Calculated properties

compound, space group, case, observed, method, remark, result
(SF₃)(BF₄), R3, -, "(SF3)(BF4) (phase not stated): formation enthalpy -2025 kJ/mol, or -2.332 eV/atom (298 K)", HSEsol, -, ΔEf -2.35 eV atom⁻¹
BaLa2Cu2ZnSb4, I-42d, -, -, r2SCAN+rVV10, -, volume 25.3 Å^3/atom
Th₄As₅S₃, P4mm, -, -, r2SCAN+rVV10, -, "principal plasma energy ratio ħω_p,mid/ħω_p,max 1; solar absorptance αs (flat surface) 50 %; daylight transmittance at a film thickness of 10 nm 52 %; plasmonic quality factor −ε1/ε2 at 633 nm 0.00; reflectivity at 633 nm 33 %; reflectance contrast between polarisations at 633 nm 4 points"
Mg2PbBi2, P-3m1, temperature: 300, -, r2SCAN+rVV10, -, "phonon thermal conductivity κph in the direction where it is highest, from the Boltzmann equation with r2SCAN at room temperature 0.81 W/(m·K); average lattice thermal conductivity κL at room temperature without isotope scattering (Boltzmann transport equation, r2SCAN) 0.81 W/(m·K); four-phonon contribution to the total scattering rate of heat-carrying phonons at room temperature (BTE, r2SCAN) 16.0 %; phonon MFP at 50% of cumulative κL at room temperature from the Boltzmann transport equation with r2SCAN 17.1 nm; κ_lat along the a axis at room temperature from the phonon Boltzmann equation in r2SCAN 0.80 W/(m·K); lattice thermal conductivity along the b axis at room temperature (BTE, r2SCAN) 0.80 W/(m·K)"
Sc₂AlSi₂, P4/mbm, -, -, r2SCAN, -, theoretical density 3.32 g/cm3; formation energy ΔEcp relative to the most competing phases -25 meV/atom; cohesion energy 4.93 eV atom⁻¹; N(EF) 0.31 per eV per atom
SeO₂, P4₂/mbc, (3 0 1) slab, -, r2SCAN, -, surface energy 0.29 J m⁻²
BaAgP, P6₃/mmc, -, -, DD-r2SCANH with spin-orbit coupling, -, calculated band gap 0.81 eV
Al4C3, P-3m1, carriers: electrons, -, "PBEsol, with the gap widened to HSE06's", -, ε∞ (scissor-corrected to the HSE06 gap) 7.1; static dielectric constant with the band gap corrected to the HSE06 value 15.0
InAlTe2, I-42d, -, -, HSE06+D3, -, ΔEf -0.33 eV atom⁻¹
AgHg₂InS₄, I4̄2m, -, -, r2SCAN+rVV10, -, volume 24.9 Å^3/atom
BaAu₂SnS₄, I222, -, -, "strained cells' levels (r2SCAN, without spin-orbit coupling)", -, DP constant for holes 3.4 eV
Mg₂VO₃, Immm, -, -, r2SCAN+U, -, shear modulus 126 GPa; elastic modulus 305 GPa
ReTeSe, F-43m, -, -, HSE06, -, calculated minimum vertical gap between the valence and conduction bands 1.12 eV
Ta2CS2, P3m1, -, -, HSE06+D3, -, net magnetic moment μ 0.00 Bohr magnetons per atom
Sc₂NiS, Cmcm, -, -, r2SCAN, -, bulk modulus B 104 GPa
AgI, P3₂21, -, -, DD-r2SCANH with spin-orbit coupling, -, difference between the lowest direct and fundamental band gaps (E_dir − Eg) in DD-r2SCANH 0.27 eV
MgCdZnAs2, I41/acd, -, -, r2SCAN+rVV10, -, shear modulus 24 GPa; elastic modulus 64 GPa
Ag2MgGeS4, I-42m, (001) surface, -, r2SCAN, may be polar, surface energy 1.17 J m⁻²
NiGe₂, Fm3̄m, -, -, r2SCAN, -, theoretical density 7.38 g/cm3; formation energy ΔEcp relative to the most competing phases 59 meV/atom; cohesion energy 4.24 eV atom⁻¹; N(EF) 0.34 per eV per atom
Pb₃CdP₈N₁₆, Pm, temperature: 300, -, "Boltzmann equation in PET-MAD, on a structure that the potential relaxed and DFT didn't", -, mean phonon thermal conductivity κph at room temperature from the Peierls-Boltzmann equation with a learned interatomic potential 8.71 W/(m·K); largest eigenvalue of the κl tensor at room temperature (MLIP + BTE) 11.51 W/(m·K); lowest directional lattice thermal conductivity at room temperature from the Boltzmann transport equation with a machine-learning interatomic potential 6.41 W/(m·K); max/min LTC anisotropy at room temperature (MLIP-BTE) 1.80; MLIP-BTE average κ_lat at room temperature with no isotope scattering 8.73 W/(m·K); mean ratio of phonon linewidth to phonon frequency at room temperature from the Boltzmann equation with MLIP force constants 1.17 %
ZrRuOsSi, P4/nmm, -, -, r2SCAN, -, shear modulus 111 GPa; elastic modulus 290 GPa
NaCuTe, F4̄3m, temperature: 300, -, "Boltzmann equation in PET-MAD, on a structure that the potential relaxed and DFT didn't", -, mean ratio of phonon linewidth to phonon frequency at room temperature from the Boltzmann equation with MLIP force constants 12.71 %
SrLaZnTl, F-43m, -, -, r2SCAN, -, formation energy ΔEcp relative to the most competing phases 49 meV/atom; N(EF) 0.40 per eV per atom
SrBe(CN2)2, Pnma, -, -, r2SCAN+rVV10, -, ΔEf -0.79 eV atom⁻¹
La₄Te₃I₂, P3̄m1, (0001) slab, -, r2SCAN+rVV10, -, electron work function 3.73 eV
SiC, Pbca, -, -, "G0W0 from r2SCAN, with spin-orbit coupling where it matters, at 300 K", -, G0W0 hole density-of-states effective mass 0.89 m₀
NaGaSb₄, F222, -, -, HSE06, -, calculated minimum vertical gap between the valence and conduction bands 1.13 eV
TlAg4S3, P4/mmm, -, -, r2SCAN, -, ΔEf -0.12 eV atom⁻¹
InAlO₃, C2/m, -, -, r2SCAN, -, ΔEf -2.54 eV atom⁻¹
Mo2Zn3Ga, P63/mmc, "(10-10) surface, another cut", -, r2SCAN, -, electron work function 4.42 eV
Mg3As2Te2Se4, R-3m, "temperature: 600, bands: hse06, carriers: electrons, doping: 19", -, "AMSET without the carriers' screening of phonons (r2SCAN's bands fitted to HSE06's, with spin-orbit coupling)", -, AMSET-calculated electron mobility μe at 600 K 27 cm2/V·s; electron mobility μe at 600 K along the second-highest-mobility axis (AMSET) 37 cm2/V·s; polar optical phonon (POP) fraction of intrinsic electron scattering at 600 K 95 %; electron POP scattering rate at 600 K (undoped crystal) 152.0 per ps; AMSET-calculated mobility at 600 K for an electron concentration of 10¹⁹ cm⁻³ 25 cm2/V·s; electrical conductivity at an electron concentration of 10¹⁹ cm⁻³ and 600 K (AMSET) 40 S/cm
U8VMo2Tc, Pmmm, -, -, r2SCAN+rVV10, -, net magnetic moment μ 0.00 Bohr magnetons per atom